First-principles data

rutile TiO2 (P42/mnm, #136), vacancy-Al pair (V_{O}–Al_{Ti}), charge +2, spin 1/2, about C1 symmetry, nucleus: Ti with 6 O at 1.86 to 2.08 Å, 4.31 Å from the atom with the most spin; r2SCAN on HSE06 geometries (remark: in a test radical the isotropic part was over 25% off the all-electron value); ⁴⁷Ti isotropic hyperfine coupling constant: -1.83 MHz; dipolar hyperfine constant T for ⁴⁷Ti (A∥ = a_iso + 2T): -0.27 MHz